{"compound": "AuCuNiSn", "space_group": "Pmn21", "method": "rev-vdW-DF2", "average volume per atom [Å^3/atom]": 15.2}
{"compound": "Ga₃InCu₄O₈", "space_group": "P3̄m1", "system": "+2.25% [112̄0]/[0001] shear strain", "method": "CHGNet 0.3.0 (machine-learned potential)", "strain energy [meV atom⁻¹]": 0.310, "tangential stress [GPa]": 0.362}
{"compound": "strontium lanthanum gallate", "space_group": "I4mm", "system": "(110) biaxial strain, ε∥ = +1.5%, ε⊥ = 0", "method": "HSE06@PBE", "calculated minimum direct band gap [eV]": 5.443}
{"compound": "Sc₂LaS₄Br", "space_group": "P4/mmm", "system": "+3% [001]/[100] shear strain", "method": "PBEsol", "reciprocal of the direction-averaged inverse hole effective mass [m₀]": 0.612, "strain energy [meV atom⁻¹]": 0.539, "tangential stress [GPa]": 0.203}
{"compound": "ScY₂LaO₆", "space_group": "R3", "method": "LDA", "calculated minimum direct band gap [eV]": 4.391}
{"compound": "β-lithium antimonide", "method": "r2SCAN", "lowest Γ-point phonon frequency excluding acoustic modes (imaginary reported as negative) [cm^-1]": 165.9}
{"compound": "BiGaO3", "space_group": "Pm-3m", "method": "HSE06@PBE", "calculated energy gap [eV]": 2.74}
{"compound": "La2GeSiO7", "space_group": "Cm", "method": "PBE", "Voigt–Reuss–Hill shear modulus [GPa]": 33.79, "Young's modulus (Voigt–Reuss–Hill average) [GPa]": 91.57}
{"compound": "Ti4Co7Ge3Si3", "space_group": "R3m", "system": "at 8 GPa", "method": "r2SCAN", "calculated energy gap [eV]": 0.00}
{"compound": "CdMg4O5", "space_group": "I-4m2", "system": "-0.8% biaxial strain in the (001) plane", "method": "SCAN", "electron effective mass [m₀]": 0.41}
{"compound": "WTi₆Sc", "space_group": "P6̄m2", "method": "PBEsol", "average volume per atom [Å^3/atom]": 17.0}
{"compound": "AlGaN₂", "space_group": "Cm", "system": "(010)-plane biaxial strain: -2%", "method": "PBE", "reciprocal of the direction-averaged inverse hole effective mass [m₀]": 0.547, "strain energy [meV atom⁻¹]": 10.82, "average in-plane stress (tensile positive) [GPa]": -7.676}
{"compound": "NbHfN₂", "space_group": "C2/m", "system": "R3̄m configuration", "method": "r²SCAN+rVV10", "remark": "doubtful: it includes the strain energy of another functional's geometry", "total-energy difference E − E(ordered Cm) [meV atom⁻¹]": -7.272}
{"compound": "CdPbTe₂", "space_group": "R3̄m", "method": "LDA", "average volume per atom [Å^3/atom]": 29.2}
{"compound": "strontium stannate", "space_group": "Imma", "system": "pressure: 2.5 GPa", "method": "PBEsol", "ΔH relative to Pm3̄m [meV atom⁻¹]": -44.97}
{"compound": "LuLaTe6", "system": "sheet, -1.5% biaxial strain in its plane", "method": "PBEsol", "remark": "doubtful", "E_vac − EF [eV]": 4.87}
{"compound": "Li5Co5B2", "space_group": "F-43m", "method": "PBE", "average volume per atom [Å^3/atom]": 10.6}
{"compound": "TiKOSe", "space_group": "Pmm2", "system": "(100)-plane biaxial strain: -0.75%", "method": "PBE", "calculated energy gap [eV]": 0.00}
{"compound": "Ge2N2O", "space_group": "Cmc21", "method": "PBE", "formation energy [eV/atom]": -0.48}
{"compound": "Hg₂PCl", "space_group": "R3m", "system": "lattice parameters set to Hg₂AsCl values", "method": "revPBE+D3(BJ)", "DOS within ~0.2 eV of EF [states/eV per atom]": 0.125}
{"compound": "Tl₃Y", "space_group": "Pm3̄m", "system": "lattice parameters set to YIn₃ values", "method": "r2SCAN", "remark": "doubtful", "average Fermi velocity [10⁵ m/s]": 7.830}
{"compound": "GaAl₃As₄", "space_group": "P4̄3m", "method": "GFN1-xTB (tight binding)", "average volume per atom [Å^3/atom]": 22.2}
{"compound": "In3Li5O4", "space_group": "C2/m", "method": "PBE", "DOS within ~0.4 eV of EF [states/eV per atom]": 0.180}
{"compound": "NiCo₂RuSi₈", "space_group": "C2/m", "method": "LDA", "DOS within ~0.4 eV of EF [states/eV per atom]": 0.367}
{"compound": "Pt2AgZn", "space_group": "P4/mmm", "method": "PET-OMAD-S (machine-learned potential)", "formation energy [eV/atom]": -0.28}
{"compound": "Hg3S2Se", "space_group": "P3m1", "system": "on the lattice of Cd3S2Se", "method": "PET-OMat-S (machine-learned potential)", "compression modulus [GPa]": 53}
{"compound": "Zn₅CdS₃Se₃", "space_group": "Cm", "system": "(100)-plane biaxial strain: -1.5%", "method": "LDA", "average volume per atom [Å^3/atom]": 20.6}
{"compound": "Zr₂HfS₆", "space_group": "P3̄m1", "method": "PET-MAD-S 1.6+D3(BJ) (machine-learned potential)", "formation energy [eV/atom]": -1.90}
{"compound": "Lu2YSc3O9", "space_group": "P3m1", "system": "+3% biaxial strain in the (0001) plane, other dimensions held", "method": "r2SCAN", "reciprocal of the direction-averaged inverse hole effective mass [m₀]": 1.032, "strain energy [meV atom⁻¹]": 26.48, "average in-plane stress (tensile positive) [GPa]": 11.44}
{"compound": "Al₂YInN₄", "space_group": "P4̄2m", "method": "PBE", "stiffness matrix element C13 [GPa]": 121.4, "stiffness matrix element C33 [GPa]": 209.5, "stiffness matrix element C44 [GPa]": 65.54, "Poisson's ratio from the Hill-averaged bulk and shear moduli": 0.328, "longitudinal sound speed in the polycrystalline material [km s⁻¹]": 6.812, "transverse acoustic velocity vT in polycrystalline form [km s⁻¹]": 3.444}
{"compound": "Mn2FeCo", "space_group": "Pmmm", "system": "+1.5% biaxial strain in the (001) plane", "method": "MEAM (force field)", "remark": "doubtful: it relaxed to a cell whose proportions differ from the given one's by over 8%", "average volume per atom [Å^3/atom]": 12.0}
{"compound": "Zr₃SiO₈", "space_group": "P4̄3m", "system": "+1.2% strain applied along the [110] axis", "method": "rigid-ion Morse (force field)", "average volume per atom [Å^3/atom]": 10.8}